{"formula": "InNb2MoO6", "sg": "Amm2", "case": "(010) surface", "xc": "DFT-r2SCAN", "remark": "on (010), next to Mo and Nb", "activation barrier Ea for H₂(ads) dissociation calculated with the r2SCAN functional [eV]": 0.08, "r2SCAN transition-state energy for H₂ dissociation [eV]": -0.15, "r2SCAN energy of H₂ fragments coadsorbed on neighboring sites [eV]": -0.38}
{"formula": "Mg4PoSe3", "sg": "C2/m", "xc": "DFT-r2SCAN", "net magnetic moment μ [μB/atom]": 0.0}
{"formula": "Hf3GeO8", "sg": "I-42m", "xc": "DFT-HSE06", "net magnetic moment μ [μB/atom]": 0.0}
{"formula": "Al₃TaW₃N₈", "sg": "Cmcm", "xc": "DFT-r2SCAN", "volumetric mass density [g/cm3]": 10.65, "crystal binding energy relative to isolated atoms [eV/atom]": 6.46}
{"formula": "Mn₂Pt₂SbSe", "sg": "P4̄m2", "xc": "DFT-r2SCAN", "K0 [GPa]": 112}
{"formula": "Si15As16P2S15", "sg": "P1", "xc": "rev-vdW-DF2", "ΔEf [eV/atom]": -0.2}
{"formula": "Zn₂SiS₄", "sg": "Pnma", "xc": "HSE06+D3", "net magnetic moment μ [μB/atom]": 0.0}
{"formula": "MnAg3Sn4", "sg": "P-3m1", "xc": "DFT-r2SCAN", "shear modulus of elasticity [GPa]": 17, "Young modulus [GPa]": 47}
{"formula": "Ru₃Pt", "sg": "R3̄m", "case": "(112̄0) surface", "xc": "learned potential, on a structure that it relaxed and DFT didn't", "hydrogen adsorption energy predicted by a machine-learning interatomic potential on a structure optimised by the potential rather than by DFT [eV]": -0.61}
{"formula": "CuAg₃Au₂", "sg": "C2/m", "case": "(201̄) surface", "xc": "DFT-r2SCAN", "surface energy per unit area [J m-2]": 1.1}
{"formula": "K₂Ni₂O₃", "sg": "I2₁3", "xc": "r2SCAN+U", "ΔEf [eV/atom]": -1.1}
{"formula": "Sr4Mg20Ge15", "sg": "P4/m", "xc": "DFT-r2SCAN", "net magnetic moment μ [μB/atom]": 0.0}